Calculated properties

| Crystal | Space group | Case | Method | Remark | Result |
|---|---|---|---|---|---|
| Zn12SeSTe10 | P1 | - | MACE-MPA-0 (machine-learned potential) | - | volume 28.4 Å³/atom |
| MoFe2B4 | Immm | neutral B vacancy (9-fold site), 35-atom cell, from the pure elements | GGA-PBEsol | - | formation energy 1.48 eV |
| zinc-blende AlSb | - | Sn-for-Sb substitution, 1 in 16 | revTPSS | doubtful: it includes the strain energy of another functional's geometry | substitution energy 1.12 eV |
| In2Ga2Te3Se | Fmm2 | - | GGA-PBEsol | - | formation energy -0.31 eV/atom |
| zircon-type HfSiO4 | - | neutral antisite Si on the Hf sublattice, 36-atom cell | GGA-PBE | - | mean outward shift of the defect site's first shell of neighbours -0.002 Å; largest shift of a host atom 0.341 Å |
| CdZn5O6 | P3m1 | Cu-for-Zn substitution (site 1 of 5), 1 in 15 | GGA-PBEsol | - | calculated gap between filled and empty levels 0.000 eV |
| Cs2HfI6 | Fm-3m | - | B3LYP | - | calculated widest gap near the Fermi level 3.514 eV; calculated gap between filled and empty levels 3.514 eV |
| ordered Hf0.5Ti0.5S2 | P2/m | - | GLLB-SC | - | calculated band gap 0.67 eV |